First-principles data

NaSc2SbO6 (space group R3) (in the NaSc2BiO6 lattice) was studied in HSE06, where its mean electron mass equals 0.60 electron masses. Within r2SCAN+rVV10, MnS6F2 (space group C2/m) (spin-unpolarized) is found to have a lattice constant a of 8.170 Å, a lattice constant b of 10.79 Å, a lattice constant c of 3.440 Å, a density of 3.137 g/cm³ and a mean distance to the nearest neighbour of 2.055 Å.